Computed values

formula	symmetry	method	minimum Al-Zr distance [Å]	d_min(Zr-Zr) [Å]
B82-Zr2Al	#194	rev-vdW-DF2	2.822	2.947